Simulation summary

| crystal | space group | case | functional | remark | formation energy [eV/atom] | lab value |
|---|---|---|---|---|---|---|
| Ti6LiZn2Sn3 | C2/m | - | PET-OMat-S (machine-learned potential) | - | -0.26 | - |
| ordered Mg0.5Cd0.5As2 | F222 | 1 + 1 superlattice | PBEsol+D3(BJ) | doubtful: it includes the strain energy of another functional's geometry | -0.09 | - |
| Ti2Si5C7 | R3m | - | DFT-r2SCAN | - | -0.27 | - |
| CdTl4Sb4Se | R3m | - | SevenNet-l3i5 (machine-learned potential) | - | 0.01 | - |
| GeSi2C2Sn | P3m1 | - | DFT-HSE06 | doubtful: it includes the strain energy of another functional's geometry | 0.51 | - |
| Mg2ScIn | P4/mmm | - | DFT-HSE06 | - | -0.29 | - |
| Mg2Hg3Zn3S8 | P3m1 | - | optB88-vdW | doubtful: it includes the strain energy of another functional's geometry | -0.81 | - |
| NbSi4C5 | Imm2 | - | DFT-r2SCAN | - | -0.13 | - |
| Ta3Mo2Rh | P4/mmm | - | PET-OMAD-S (machine-learned potential) | - | -0.30 | - |
| InWN3 | P21/m | - | DFT-PBEsol | - | -0.11 | - |
| HfZrMoCu | F-43m | - | DFT-HSE06 | - | -0.03 | - |
| LiNO2 | Imm2 | - | PBEsol+D3(BJ) | - | -1.09 | LiNO2 (phase not stated): formation enthalpy -372.4 kJ/mol, or -0.9649 eV/atom (298 K) |
| K2RbScI6 | R3 | - | DFT-PBEsol | - | -1.55 | - |
| NbRhNi | I4mm | - | DFT-PBEsol | - | -0.33 | - |
| Cs2InSb | Amm2 | - | PET-MAD-S 1.6 (machine-learned potential) | - | -0.47 | - |
| In2Ga5Sb7 | R3m | - | AM05 | doubtful: it includes the strain energy of another functional's geometry | -0.10 | - |
| Al2NP | P3m1 | - | BLYP | - | -0.99 | - |
| La2NiGa | Amm2 | - | DFT-r2SCAN | - | -0.44 | - |
| Hf2Zr2VMoNi2 | I4mm | - | DFT (LDA) | doubtful: it includes the strain energy of another functional's geometry | -0.16 | - |
| Zr2ZnGa | P4/mmm | - | DFT-r2SCAN | - | -0.43 | - |
| Au2GeSiS4 | Fmm2 | - | SOGGA | doubtful: it includes the strain energy of another functional's geometry | -0.17 | - |
| In2CuO4 | I4/mmm | - | MACE-MPA-0 (machine-learned potential) | - | -0.98 | - |
| Y2InSn | Amm2 | - | DFT-PBEsol | - | -0.71 | - |
| Rb2AgTlI4 | P2/m | - | DFT-HSE06 | - | -1.11 | - |